Calculated properties

Ga3NP2 (space group I-4m2), -1% uniaxial strain along [001]; LDA; theoretical bandgap energy: 0.3 eV